Simulation summary

Na2CaMnP2O8 (space group P-3m1) was studied in GGA-PBEsol, where its largest on-site spin moment equals 4.469 Bohr magnetons.
Within GGA-PBEsol, MnGe4S5 (space group I4) (spins alternating (110) planes) is found to have a largest on-site spin moment of 4.194 Bohr magnetons.
MgVO3 (space group Cmcm) (+2.4% biaxial strain in the (100) plane) was studied in PBEsol+SOC, where its largest on-site spin moment equals 0.998 Bohr magnetons and its maximum absolute site-resolved orbital moment m_orb equals 0.012 Bohr magnetons.
Within PBE+U, Li4TiV3O8 (space group P-1) is found to have a largest on-site spin moment of 2.440 Bohr magnetons.
Within GGA-PBEsol, K6Fe2O5 (space group Cm) is found to have a largest on-site spin moment of 2.886 Bohr magnetons.
CrSiO3 (space group Pmma) was studied in vdW-DF-C09 (remark: not the ground state), where its largest on-site spin moment equals 3.676 Bohr magnetons.
Within HSE06+D3(BJ), W2VSe4Te2 (space group P3m1) (under biaxial strain of -1% in the (0001) plane) is found to have a largest on-site spin moment of 1.419 Bohr magnetons.
Within r2SCAN meta-GGA, Ca2AlCrF10 (space group P-1) (at 6 GPa) is found to have a largest on-site spin moment of 2.843 Bohr magnetons.
MnZnGa4O8 (space group F-43m) (+2% biaxial strain in the (111) plane, other dimensions held) was studied in GGA-PBEsol, where its largest on-site spin moment equals 4.381 Bohr magnetons, its strain energy per atom equals 10.27 meV per atom and its mean in-plane stress σ∥ (positive = tensile) equals 7.861 GPa.
Within DD-PBE0, C8H32B6CrO2 (space group P2_1/c) (remark: not the ground state; doubtful: the run may have ended in a false, metastable or unconverged electronic or spin state) is found to have a largest on-site spin moment of 1.978 Bohr magnetons.
Within HSE06 hybrid DFT, RbFeI3 (space group P63/mmc) (spins up-up-down-down) is found to have a largest on-site spin moment of 3.556 Bohr magnetons.
Gd3AsO7 (space group C2221) (on the lattice of Gd3NbO7) was studied in r2SCAN meta-GGA, where its largest on-site spin moment equals 6.751 Bohr magnetons.
EuAg2Cu9 (space group P63/mmc) was studied in PBE+U, where its largest on-site spin moment equals 6.700 Bohr magnetons.
NaAgMnH6 (space group F-43m) was studied in TASK, where its largest on-site spin moment equals 3.255 Bohr magnetons.
Within r2SCAN meta-GGA, MnBO3 (space group R-3c) is found to have a largest on-site spin moment of 3.876 Bohr magnetons.
CoAu7Si2 (space group I4/mmm) was studied in DFT-LDA, where its largest on-site spin moment equals 1.896 Bohr magnetons.